Simulation summary

PbSe, 2D slab, two layers, turned 180°, Pb over Pb; rVV10; calculated bandgap 0.30 eV
SrSeS in Cmmm, 1 + 1 superlattice; GLLB-SC; hole conductivity effective mass (directional harmonic mean) 0.973 mₑ